With GGA-PBEsol, we obtain for NaAgGa8 (C2/m, no. 12) (remark: doubtful) an a-axis length of 11.33 Å.
With PET-OMAD-S (machine-learned potential), we obtain for L12 Pd3Au an average volume per atom of 15.1 Å3/atom.
With GGA-PBE, we obtain for GaSb-I (uniaxial [001] strain of +1.6%, laterally clamped) a strain-induced change in total energy of 1.703 meV/atom and a longitudinal stress in uniaxial tension (+) or compression (−) of 1.130 GPa.
With PET-MAD-S 1.6 (machine-learned potential), we obtain for W2MoO9 (Cmmm, no. 65) (ε_biax = +2% in the (010) plane) an average volume per atom of 15.4 Å3/atom.
With revTPSS, we obtain for LiBiO3 (R-3, no. 148) a harmonic average of the effective mass of holes over crystal directions of 2.683 mₑ.
Calculations on cubic SrZrO3 (Pm-3m, no. 221) with HSEsol yield a theoretical minimum direct band gap of 5.215 eV.
With GGA-PBEsol, we obtain for ordered Ge0.5Si0.5O2 (P21/c, no. 14) (remark: without LO-TO splitting) a maximum zone-center phonon frequency (no LO-TO splitting) of 777 cm-1.
Calculations on Ba2FeNbO6 (P4/mmm, no. 123) (initial structure: P4/mmm) with HSE06 hybrid DFT (remark: not the ground state) yield a largest local spin magnetic moment μ_spin of 4.236 μB.